DFT results

| Compound | Case | Method | Length of the H–P bond at the defect center in a supercell of 64 lattice sites with single-k-point sampling [Å] |
|---|---|---|---|
| gallium phosphide (GaP) | H-vacancy pair (H_i–Va_Ga), charge -2, C3v symmetry | RPBE at r2SCAN's lattice | 1.426 |